With transition-state theory with Eckart tunneling on ωB97M-V//ωB97X-D3(BJ), we obtain for the gas-phase silylation Cu(acac)2 + SiHCl3 → Cu(SiCl3)(acac) + Hacac (Hacac: acetylacetone (enol), acac: acetylacetonate) (remark: not checked against measurements) a log₁₀[k∞(100 °C)/(cm³ molec⁻¹ s⁻¹)] of -33.2, a log₁₀[k∞(200 °C)/(cm³ molec⁻¹ s⁻¹)] of -29.4, a log₁₀[k∞(300 °C)/(cm³ molec⁻¹ s⁻¹)] of -26.9 and a log₁₀[k∞(400 °C)/(cm³ molec⁻¹ s⁻¹)] of -25.1.
Calculations on a nearest-neighbor Ag(Zn)–H(i) pair in wurtzite zinc monoxide (charge +1, spin 1/2, about Cs symmetry, nucleus: H with 1 O at 0.97 Å and 1 Ag at 2.05 Å, part of the defect, 2.05 Å from the atom with the most spin) with HSE06 (remark: sensitive to the k-mesh) yield an isotropic hyperfine constant a of the ¹H nucleus of 1.05 MHz, an axial component b of the ¹H hyperfine tensor (with A∥ = a + 2b) of 2.75 MHz, a N↑ − N↓ in the atom's Voronoi cell of -0.009 electrons and a p-projected spin magnetization within the atom's PAW sphere of -0.001 electrons.
Calculations on C diffusion along the coincidence interface of Rh(111) with bcc Ta(110) (heterointerface cell of 6:5 surface cells at 19.5°, Ta lattice strained to fit by -0.4% and -2.4%) with r2SCAN (remark: this method missed its lab check; an idealized interface; metastable, as the host can rebuild around the defect; the defect probably lies lower away from the interface) yield a segregation energy relative to the most stable site in bulk Rh (negative = favourable) of -0.97 eV.
Calculations on a Ga atom (bonded to 4 O; 3.66 Å from the defect) (the lower in coupling of 2 such) at an O vacancy with one H 4.3 Å away (charge +1; as H on metal; the missing O was bonded to 3 Ga and 1 Zn; the metals nearest to the vacant site are Ga at 2.1 Å, Zn at 2.2 Å, Ga at 2.4 Å, Ga at 2.5 Å and Ga at 3.1 Å) in amorphous InGaZnO4 of low density (5.53 g/cm³) with LAK on r2SCAN geometries (remark: such values missed their lab check; a learned potential made the glass; the structure isn't a minimum in HSE06) yield a gallium-71 quadrupolar coupling C_Q of -27.2 MHz.
With LAK on r2SCAN geometries, we obtain for β-Ga2O3 (C2/m) with V on 4.17% of the Ga sites (1.6×10²¹ cm⁻³) (periodic array of neutral dopants, site beside 6 O, at the undoped r2SCAN lattice, site symmetry m, no spin-orbit coupling) (remark: not checked against measurements; one dopant per cell can't show mixed charge states) a number of delocalized host-band carriers per dopant atom of 0.00.
Calculations on SnSSe on SnSe2 with the Se plane at the interface (Se-Sn-S upward), midway between AbC AbC and AbC BcA stacking (stacking written from the bottom layer up, anion sites capitalized, lattice mismatch fully accommodated by strain) with HSE06-D3(BJ) on r2SCAN+rVV10 geometries (remark: not checked against measurements; sensitive to the layer spacing, which this method didn't relax) yield a relative energy with respect to AbC AbC stacking of 36.15 meV per unit cell.
With rev-vdW-DF2, we obtain for acac* + N2H4* → Hacac* + NH2NH* on Rh(100) (Hacac: acetylacetone (enol), acac: acetylacetonate) a stretched N-H bond length in the TS geometry (bond breaking) of 1.59 Å, an O-H bond length in the transition state (forming bond) of 1.09 Å, a modulus of the imaginary harmonic frequency of the transition structure on a rigid slab of 563 cm^-1, a Bader charge on the adsorbate in the transition state (net) of -0.65 e and a ZPE correction to Ea,fwd of -0.11 eV.
Calculations on the band of the bend of CH bonded to two C and Ru (the 6th highest in wavenumber of 8 such; one mode per cell) at the reacting site after the step Ru(chd)(CO)3 → Ru(chd)(CO)2* + CO (chd = 1,3-cyclohexadiene) on α-cristobalite SiO2(101) with a single-silanol density of 4.9 nm⁻² (lateral cell size 1.6 nm²) with PBEsol (remark: such values missed their lab check in r2SCAN+rVV10; the product may have lower forms) yield a harmonic frequency ω of 938 cm^-1.
Calculations on Pt migration by the vacancy mechanism in IrAl (space group Pm-3m) (on Ir's site, paired with a vacancy of Ir) with optB86b-vdW on r2SCAN geometries (remark: not checked against measurements) yield a solute–vacancy binding energy (positive = attractive) of 0.14 eV.
With harmonic transition-state theory on rev-vdW-DF2, we obtain for the reaction Ru(dmpd)2* → Ru(CH3C(CH)CHC(CH2)CH3)(dmpd)* + H* on Ru(0001) precovered with 5.0 O per nm² (1.59 nm² cell, dmpd: 2,4-dimethylpentadienyl) (remark: this method missed its lab check on clean surfaces' barriers; any barrier to entering the layer is left out; may be too fast, as any rise to the separated fragments isn't counted) a log10 of the reactive uptake coefficient at 300 °C, excluding site blocking by the layer of 0.0.
With r2SCAN, we obtain for a Zn atom (bonded to 3 O and 1 H; to 4 O without the defect; 2.12 Å from the defect) at an O vacancy holding one H (charge +1; as H on metal; the missing O was bonded to 1 Ga and 2 Zn; nearest metals Ga at 1.7 Å, Zn at 1.9 Å, Zn at 2.1 Å, Ga at 3.2 Å and Zn at 3.2 Å) in Ga-Zn-O in the amorphous phase (Ga:Zn at. ratio 1:5) (remark: not checked against measurements; a learned potential made the glass; without the cell's charged background, about 0.2 eV higher per unit of positive charge; with the core hole its sign may differ) an initial-state Zn 1s core-level binding energy shift relative to the Zn average in the defect-free film of 0.79 eV and an initial-state ΔBE(Zn 1s) vs. the same atom without the defect of 1.11 eV.
With HSE06-D3(BJ)//r2SCAN+rVV10, we obtain for the ligand transfer F* + SiHCl(CH3)2 → H* + SiFCl(CH3)2, which hands H to a top Hf atom (originally bonded to 5 F and 3 O) on fluorinated monoclinic HfO2(-111), with 18.3 F per nm² (1.31 nm² cell) (remark: r2SCAN+rVV10 missed its lab check on barriers; the starting site has a lower form; the surface is metastable, as it has a lower form) an Ea from the adsorbed state of 1.12 eV, an apparent activation barrier relative to the separated reactants of 0.36 eV and a reverse activation barrier relative to the adsorbed products of 0.24 eV.
Calculations on an ordered monolayer of the carboxylic acid C13H23F3O2 (R-COOH → RCOO* + ½ H2, R = 12,12,12-trifluorododecyl) on bare Ir(111) (3.93 molecules per nm², 1 per cell) with BEEF-vdW on rev-vdW-DF2 geometries (remark: not checked against measurements; a thicker slab probably binds a little more strongly) yield a reaction energy per molecule relative to the uncoated surface and gas-phase molecules (negative = favorable) of -1.32 eV.
Calculations on an interfacial N dangling bond backed by three Ga, with F added, in Si3N4 on the polar faces of GaN (1.0 Å inside GaN from interface 2, Si3N4/GaN on the (000-1) N face) with HSE06 (remark: one site in one model; the site was built around H, so may be tight; a lower structure may be missing; the passivant doesn't stay bonded at the defect; the defect moves or rebonds away from this site; its depth differs with its charge; not checked against measurements) yield a passivation reaction energy Er (products minus reactants) using F2 molecules as the reference, with the Fermi level halfway between the GaN band edges of -1.62 eV and a HF-based passivation reaction energy with 1/2 H2 by-product (negative if exothermic), Fermi energy at mid-gap of GaN of 1.28 eV.
With ωB97M-V//ωB97X-D3(BJ), we obtain for the reactant complex of the gas-phase oxidative addition Cu(hfac) + HCl → CuH(hfac)Cl (singlet; hfac: hexafluoroacetylacetonate) (remark: not checked against measurements) an enthalpy relative to the separated reactants at 298 K of -58.4 kJ mol⁻¹.
With RPBE on r2SCAN geometries, we obtain for the recoil ejection of AlF from the surface of rearranged form of amorphous Al2O3 with F, then modified (O replaced by 2 F: 0.9 per nm²) (AlF (bridging ligands included) kicked normal to and out of the surface, 3 Al-O, 1 Al-F and 1 F-Al bonds to the surface, Al lying 3.95 Å below the top atom, 1.11 nm² lateral cell, 0 K) (remark: not checked against measurements; a learned potential made the glass) an energy to remove a neutral AlF fragment to infinity without any relaxation of 11.84 eV.
Calculations on Ti on Hf's site at the coherent twin boundary through the cations on (111) in HfN (space group Fm-3m) with r2SCAN yield a Q_Bader(Ti), site nearest the fault plane of 1.44 e, a nearest-neighbour distance of Ti at the site closest to the fault plane of 2.303 Å, a net atomic charge of Ti from Bader analysis, far from the fault of 1.62 e, a nearest-neighbor distance of Ti far from the fault of 2.252 Å and a V_rel (far from the fault) of -3.3 Å³.
With RPBE on rescaled r2SCAN geometries, we obtain for a freestanding nanowire (growth direction [110], diameter 0.97 nm) of Al3Hf (space group I4/mmm) (Al3Ti-type (D022), 24 atoms per axial period, composition Al18Hf6, 300 K, transport along the wire) (remark: not checked against measurements) a conductance in the ballistic limit of 4.96 G₀, a conductance per unit cross-section in the ballistic limit of 0.509 ×10¹⁵ S/m², a ballistic conductance per area normalized to the bulk value of 1.12 and a conductivity ratio σ/σ_bulk assuming equal, constant relaxation times of 0.473.
Calculations on bare GaAs(110) following bromine adsorption, 1.5 × 10¹⁴ cm⁻² Br added (lateral cell area of 1.35 nm²) with r2SCAN+rVV10 yield an initial mean Bader charge of surface Ga later bonded to 1 added Br of 0.68 e, a mean Bader charge of surface Ga bonded to 1 added Br, after modification of 0.91 e, a ⟨d(Ga–As)⟩ of the intact back bonds before modification for surface Ga bonded to 1 of the added Br atoms of 2.416 Å and a ⟨d(Ga–As)⟩ of the intact back bonds after modification for surface Ga bonded to 1 of the added Br atoms of 2.478 Å.
Calculations on an O atom (bonded to 2 In and 1 Ga at 1.81 to 2.10 Å) in amorphous In-Ga-Zn oxide (In:Ga:Zn = 2:3:1) (defect-free, quenched sample 3) with r2SCAN (remark: such values missed their lab check; a learned potential made the glass) yield a ¹⁷O quadrupolar coupling constant C_Q of 5.64 MHz and a ηQ of 0.71.
Calculations on F2 on the Ti-ended clean TiN(111) slab (coverage 1.08 per nm², reacted: split into 2 × F (on Ti), 1 F-F bond opened) with rev-vdW-DF2 (remark: the program warned about an electronic state) yield a min. d(F–Ti), adsorbate F to surface Ti of 2.12 Å.
Calculations on an O atom (bonded to 1 In, 1 Ga and 2 Zn at 1.87 to 2.15 Å) in amorphous multicomponent oxide with In, Ga and Zn cations in a mole ratio of 5:1:6 (quenched sample no. 5, free of defects) with r2SCAN (remark: such values missed their lab check; a learned potential made the glass) yield a ¹⁷O quadrupolar coupling constant C_Q of 1.69 MHz and a ηQ of 0.79.
With binary-encounter-Bethe (BEB) theory on G0W0 levels//ωB97X-D3(BJ), we obtain for gaseous RhCp(C2H4) (name: (cyclopentadienyl)(ethylene)rhodium) (remark: not checked against measurements) a peak electron-impact total ionization cross section (TICS) of 26.1 Å² and an incident electron energy at maximum ionization cross section of 70 eV.
Calculations on the band of the rock of SiH3 bonded to Ge (2 modes per cell) at the reacting site after the step SiH3CH3(g) → SiH3* + CH3* (at the two atoms of one dimer (bare Si and bare Ge)) on otherwise H-covered Si(001)-2×1 (2.4 nm² cell) with PBEsol (remark: not checked against measurements; the product may have lower forms) yield an IR band intensity per simulation cell (electric field along the surface normal) of 0.6 km/mol.
With r2SCAN, we obtain for the point defect He(i) in zincblende zinc monosulfide (most stable configuration on the diffusion path) (remark: not checked against measurements) a triply degenerate eigenvalue of the elastic dipole tensor (q = 0, > 0 for dilatation of the crystal) of 2.2 eV.
Calculations on an N vacancy with added 2 H near the interface of Al2O3 on Al0.25Ga0.75N(0001) (1.5 Å into the Al0.25Ga0.75N from interface 1, the Ga face, (0001), of Al0.25Ga0.75N against Al2O3) with HISS (remark: one site in one model; the passivant doesn't stay bonded at the defect; the defect moves or rebonds away from this site; an unsure charge correction; its depth differs with its charge; the same calculation in HSE06 missed its lab check) yield a defect transition level (+5/+3) above EV of Al0.25Ga0.75N of 2.14 eV.
With r2SCAN, we obtain for a nearest-neighbor N(O)–Sc(Mg) pair in MgO (magnesium monoxide) (space group Fm-3m) (ground-state configuration in each charge state) (remark: the pair may not be bound; one charge would lose its carrier to a band; not checked against measurements) an ε(+2/+1) − Ev of -0.20 eV, a ∂(ε(+2/+1) − E_VBM)/∂P of -18 meV/GPa and a pressure coefficient of EC − ε(+2/+1) of 79 meV/GPa.
With HSE06, we obtain for an O atom (bonded to 4 Hf at 2.08 to 2.29 Å; 2.5 Å from the defect's centre; 2.5 Å into the monoclinic HfO2 from the interface) at an O vacancy (charge 0; 3.4 Å into the monoclinic HfO2 from the interface) in a stack of monoclinic-phase (001) HfO2 on top of a-SiO2 (remark: one small model of the interface) a ground-state intrinsic atomic orbital (IAO) charge on the oxygen atom of -0.76 e.
Calculations on a single Ag adatom on Pt(111) under 3% of biaxial compression with RPBE (remark: the same calculation in r2SCAN+rVV10 missed its lab check on metal adatoms) yield an energy change on adsorbing an isolated atom on the surface (negative if bound) of -2.008 eV.
Calculations on H3O⁺-mediated Sc–O bond hydrolysis in Sc(OH)2(H2O)–OSc(OH)2(H2O) (Sc2O3 cluster model) in aqueous solution (hydrolytic pathway, 1 M etchant, 3 added explicit waters) with ωB97M-V/C-PCM//B3LYP-D4 (remark: this method missed its lab check; includes the metal's uptake of water; the metal may hold too few waters; forms with a further bridge, which can be much lower, were left out) yield a Gibbs free energy of the reactant complex relative to the separated reactants at 25 °C of -160.4 kJ mol⁻¹, a free energy barrier to Sc–O bond breaking measured from the isolated reactants at 25 °C of -111.5 kJ mol⁻¹ and a Gibbs free energy of the product complex relative to the separated reactants at 25 °C of -127.0 kJ mol⁻¹.
With HSE06, we obtain for a nearest-neighbor B(Al)–N(i) pair in wurtzite aluminium nitride (q = +1, S = 1, approx. Cs point group) (remark: such values missed their lab check; the ground state is unsure; not corrected for spin contamination; values under 150 MHz may be the supercell's) an electron spin dipole-dipole part of the fine-structure parameter D of 16974 MHz and a spin-spin ZFS parameter abs(ESS) of 136 MHz.
Calculations on an H atom (neighbours Ga at 1.54 Å (which has 3 O); nearest O at 2.57 and 2.80 Å) at an O vacancy holding one H (charge +1; as H on metal; the missing O was bonded to 1 In and 2 Ga; nearest metals Ga at 1.7 Å, In at 2.7 Å, Ga at 2.9 Å, Ga at 3.0 Å and Zn at 3.1 Å) in amorphous In-Ga-Zn oxide (In:Ga:Zn = 1:2:1) with HSE06 on r2SCAN geometries (remark: such values missed their lab check, which had only other elements; a learned potential made the glass) yield a NQCC C_Q for ²H of 0.083 MHz and a ηQ of 0.03.